According to r²SCAN+U, chromous chloride (100) (Pnnm, No. 58) (Cl-terminated, with Cr beneath) has a sphere-integrated magnetic moment of the topmost chromium atoms of 3.41 Bohr magnetons.

According to PBE0, the complex formed by zirconium on the silicon site and interstitial oxygen in α-quartz silicon dioxide (P3₂21, No. 154) has a (1+/2+) double donor level above the valence band of 1.30 eV, a (0/1+) donor level above the valence band of 1.99 eV, a (1-/0) acceptor level above the valence band of 4.09 eV and a (2-/1-) double acceptor level above the valence band of 4.65 eV.

According to HSE06 hybrid DFT, the complex formed by indium on the hafnium site and magnesium on the hafnium site in monoclinic hafnium dioxide (P2₁/c, No. 14) (remark: the host may rearrange around In_Hf–Mg_Hf(+2); the host may rearrange around In_Hf–Mg_Hf(+1)) has a (1+/2+) double donor level above the valence band of 0.27 eV and a (1+/2+) double donor level below the conduction band of 5.42 eV.

At the r2SCAN meta-GGA level, a neutral O vacancy in Ca2Al2O5 (Ima2) (site 8c at 0.14 0.06 0.48, O-rich) shows an unrelaxed E_form of 6.71 eV and a net magnetic moment change Δμ of 0.0 Bohr magnetons.

According to r²SCAN+rVV10, Al₄SbAs₃ (P4̄3m, No. 215) has a shortest Al–As distance of 2.48 Å and a shortest Al–Sb distance of 2.60 Å.

According to r2SCAN meta-GGA, BaSeF₆ (112̄0) (R3̄m, No. 166) (terminated by 2 F, with BaSeF₂ beneath, from the bulk band edges) has an electron affinity of 2.40 eV.

At the r²SCAN with HSE06 band edges level, As on S's site in IrPS (P213) (in the growth that favours it most) shows a formation energy with the Fermi level at midgap of 0.60 eV.

According to HSE06 hybrid DFT, a random alloy of ZnSiAs0.5P1.5 (I-42d) has a computed band gap of 1.86 eV.